* addition channel of the gas-phase RuO4 + H2O reaction leading to RuO3(OH)2: ωB97X-D3(BJ) (remark: a species has a lower, rearranged form) net atomic charge of Ru in the product from Hirshfeld population analysis 1.05 e
* bimolecular oxidative-addition reaction between Ru(CO)4(g) and HCl(g) producing RuHCl(CO)4(g): ωB97X-D3(BJ) net atomic charge of Ru in the product from Hirshfeld population analysis 0.24 e
* bimolecular oxidative-addition reaction between Ru(CH2CHCHCH2)(CO)2(g) and SiH2Cl2(g) producing RuH(CH2CHCHCH2)(SiHCl2)(CO)2(g): ωB97X-D3(BJ) (remark: a species has a lower, rearranged form; the path may end in a higher isomer of the product) net atomic charge of Ru in the product from Hirshfeld population analysis 0.25 e
* gas-phase reaction Ru(chd)(CO)2 + Si(OH)3(Si(OH)3) → Ru(Si(OH)3)2(chd)(CO)2, second reactant: a molecular model of an oxygen vacancy, which is an Si-Si bond; surface modeled: silica; chd: 1,3-cyclohexadiene: ωB97X-D3(BJ) net atomic charge of Ru in the product from Hirshfeld population analysis 0.22 e